Calculated properties

crystal & case & theory & remark & shortest distance from the molecule's N to the surface's Si [angstrom] & shortest distance from the molecule's H to the surface's N [angstrom] & max. Δd/d$_{0}$ of the molecule's N-C bonds on adsorption [%] & net QTAIM (Bader) charge of the adsorbed species [e] \\
\hline
amorphous Si$_{3}$N$_{4}$ with 4.3 × 10¹⁴ F/cm² and 4.3 × 10¹⁴ NH/cm² & aniline adsorbed, cell footprint 1.16 nm² & r²SCAN+rVV10 & one patch of a glass that a learned potential made; the slab has a lower form & 2.12 & 2.03 & 3 & 0.05 \\